- Tm4Zn5Ge6 (Cmc21): r2SCAN imaginary dielectric function ε_2 (interband only) at 3 eV 22, imaginary dielectric function ε_2 (interband only) at 5 eV 9.1